At the HSE06 level, a Cr atom occupying a Si lattice site in β-silicon nitride (P6₃/m) (charge +1, spin 1/2, about Cs symmetry, nucleus: Si with 4 N at 1.72 to 1.76 Å, 2.96 Å from the atom with the most spin, mean of 2 alike) (remark: the isotropic part lacks core polarization) shows a principal ²⁹Si hyperfine value (smallest in size) of -16.9 MHz, a principal ²⁹Si hyperfine value (middle in size) of -17.2 MHz and a principal ²⁹Si hyperfine value (largest in size) of -22.5 MHz. At the HSE06 level, the complex formed by substitutional S and substitutional Al in silicon (Si) (charge 0, spin 1/2, about Cs symmetry, nucleus: Si with 4 Si at 2.35 to 2.36 Å, 3.66 Å from the atom with the most spin) (remark: the isotropic part lacks core polarization) shows a principal ²⁹Si hyperfine value (smallest in size) of -19.3 MHz, a principal ²⁹Si hyperfine value (middle in size) of -21.0 MHz and a principal ²⁹Si hyperfine value (largest in size) of -24.2 MHz. At the HSE06 level, Fe at an interstitial site in 4H-silicon carbide (4H polytype, charge +1, spin 3/2, about C3v symmetry, nucleus: Si with 4 C at 1.88 to 1.90 Å, 3.87 Å from the atom with the most spin, mean of 3 alike) (remark: the isotropic part lacks core polarization) shows a principal ²⁹Si hyperfine value (smallest in size) of -4.79 MHz, a principal ²⁹Si hyperfine value (middle in size) of -5.08 MHz and a principal ²⁹Si hyperfine value (largest in size) of -6.63 MHz. According to HSE06, Hf on Si's site next to a vacancy of O in alpha-quartz SiO2 (P3221) (charge +1, spin 1/2, about C1 symmetry, nucleus: Si with 3 O at 1.58 to 1.59 Å, with the most spin) (remark: this charge is never the stable one; the isotropic part lacks core polarization) has a principal ²⁹Si hyperfine value (smallest in size) of -314 MHz, a principal ²⁹Si hyperfine value (middle in size) of -315 MHz and a principal ²⁹Si hyperfine value (largest in size) of -405 MHz.